RPBE gives Heusler LiAg2In in Fm-3m (remark: not checked against measurements) a Fermi surface area summed over both spins of 30.3 Å⁻², a mean Fermi velocity of 12.4 ×10⁵ m/s and a density of states at the Fermi level of 0.300 states/(eV atom).